elementary step CH$_3$C(CH)N* + * → CH$_3$CN* + CH* on Mo(110) by rev-vdW-DF2 (remark: not checked against measurements) → reaction energy (each species adsorbed separately) -0.65 eV
surface reaction CH$_3$C(ads) + O(ads) → CH$_2$C(ads) + OH(ads) on W(110) by rev-vdW-DF2 (remark: not checked against measurements) → reaction energy (each species adsorbed separately) 1.21 eV
the reaction Ru(cyclo[CCHCHCHCH])(Cp)* → Ru(Cp)* + cyclo[CCHCHCHCH]* on Ru(10-15) by optB88-vdW//rev-vdW-DF2 (remark: this method puts whole depositions too far uphill) → reaction energy (each species adsorbed separately) -0.86 eV
loss of one H atom from adsorbed CH$_2$NH to the Ir(111) surface, leaving CHNH* and H* by RPBE//rev-vdW-DF2 (remark: not checked against measurements) → reaction energy (each species adsorbed separately) -0.22 eV
elementary step C$_2$H$_4$* → CH$_2$CH* + H* at the Al/Co-terminated (110) surface of CoAl by rev-vdW-DF2 (remark: not checked against measurements) → reaction energy (each species adsorbed separately) -0.20 eV
low-k organosilicate glass (SiCOH) with a 1:1 CH3:Si ratio (Si$_{22}$C$_{22}$O$_{33}$H$_{66}$ supercell), reaction Si-CH3 + H2 → Si-H + CH4 of one molecule with one Si-CH3 bond, attack on Si bonded to 3 O and 1 C, cleaving one 1.85 Å bond to C that carries 3 H and 1 Si, at 110°, 110° and 113° to that bond, site chosen for low product energy by r2SCAN+rVV10 (remark: this method missed its lab check on reaction energies; the glass is a bond-switching model) → reaction energy (from the free gas and the empty glass, with the by-product removed to the gas, negative if favourable) -0.13 eV
amorphous SiO2 with 4.1 OH per nm², reaction C7H18NO2Si* + H* → C3H9N + C4H10O2Si* at a full inhibitor layer of (3-aminopropyl)triethoxysilane (bound by APTES + H* → SiC7H18NO2* + C2H6O; 1.4 per nm²), 1.45 nm² cell by HSE06-D3(BJ)//r2SCAN+rVV10 (remark: r2SCAN+rVV10 missed its lab check on layers' densities and losses; one patch of a glass that a learned potential made; the slab has a lower form) → reaction energy (to the adsorbed products) 0.66 eV, reaction energy (to the separated products) 1.16 eV, desorption energy of the gaseous product 0.50 eV
elementary step CHNH$_2$* + * → NH$_2$* + CH* on Al-terminated Al$_3$Ti(110) by r2SCAN+rVV10//rev-vdW-DF2 (remark: not checked against measurements) → reaction energy (each species adsorbed separately) -1.37 eV
Si(111), with one H on each top Si atom, etch step (*Si)GeI3 + H(g) → *Si• + GeHI3(g) (H• breaking the last Ge-Si back bond, from the Ge side), 1.15 nm² cell by r2SCAN+rVV10 (remark: not checked against measurements; its electronic state is in doubt) → reaction energy (from the separated reactants to the adsorbed products, before desorption) -0.96 eV, desorption energy of the gaseous product 0.38 eV
loss of one Cl atom from adsorbed SiCl$_2$I$_2$ to the surface, forming SiClI$_2$* and Cl*, on Si-terminated WSi$_2$(112) in the tetragonal phase by rev-vdW-DF2 (remark: not checked against measurements; an adsorbate has partly split) → reaction energy (each species adsorbed separately) -0.56 eV
Si0.5Ge0.5(100)-(2×1), with one H on each dimer atom, etch step (*Si)2(*SiH)GeH + H(g) → (*Si)2GeH2 + *SiH• (H• breaking the Ge-Si dimer bond, from the Ge side), at a site where one Ge atom starts bonded to H at 1.54, Si at 2.40, Si at 2.41, Si at 2.44 Å, 1.22 nm² cell by rev-vdW-DF2//r2SCAN+rVV10 (remark: not checked against measurements; one random arrangement of the alloy) → reaction energy (from the separated reactants to the product) -1.20 eV
SiHI$_3$(a) → SiI$_3$(a) + H(a) step on the C49-TiSi$_2$(021) slab terminated by Si (bulk cell with a < c < b) by RPBE//rev-vdW-DF2 (remark: not checked against measurements; the surface itself rearranges; an adsorbate has partly split) → reaction energy (each species adsorbed separately) -0.64 eV
elementary step Ti(CH$_3$)Cl$_3$* + AlH$_2$* → Ti(CH$_3$)Cl$_2$* + AlH$_2$Cl* on the Al-terminated (110) surface of γ-TiAl by r2SCAN+rVV10//rev-vdW-DF2 (remark: this method puts whole depositions too far uphill; a bond is so stretched that an adsorbate may be little more than its pieces; the energy of spin polarization is rev-vdW-DF2's; the slab's lower magnetic state isn't used) → reaction energy (each species adsorbed separately) 0.03 eV
Al(C$_2$H$_5$)$_2$Cl(a) → Al(C$_2$H$_5$)Cl(a) + C$_2$H$_5$(a), Al$_3$Sc(111), Al/Sc termination by RPBE//rev-vdW-DF2 (remark: this method puts whole depositions too far uphill) → reaction energy (each species adsorbed separately) -0.09 eV
the reaction Al(CH3)2ClF* → Al(CH3)2Cl* + F* on Al/Ir-terminated IrAl(110) by RPBE//rev-vdW-DF2 (remark: this method puts whole depositions too far uphill) → reaction energy (each species adsorbed separately) 0.12 eV
elementary step CH$_3$N(CH$_3$)CH$_2$C* → CH$_3$N(CH$_3$)CHC* + H* at the Al/Ni-terminated (110) surface of NiAl by RPBE//rev-vdW-DF2 (remark: not checked against measurements) → reaction energy (each species adsorbed separately) 0.20 eV